DFT results

* amorphous indium gallium zinc oxide (In:Ga:Zn = 2:1:3 in atomic ratio) with interstitial oxygen, at a site where it rests at charge 0 as a peroxide ion, with O bonded to Ga at 1.91 Å, In at 2.38 Å, and O bonded to Zn at 2.01 Å, Zn at 2.02 Å, Zn at 2.15 Å: HSE06 (relaxed in HSE06) (remark: a learned potential made the glass; not checked against measurements, and a related check on crystals missed; one site in one model; includes a lasting rearrangement of the glass) effective electron correlation energy (U) -1.05 eV